DFT (PBEsol) run on CaCu₃B (space group P4mm) finished: bulk modulus = 111 GPa
HSE06 hybrid DFT run on Si₄C₃Ge (space group Pmm2), +2% biaxial strain in the (001) plane finished: volume = 12.6 Å³/atom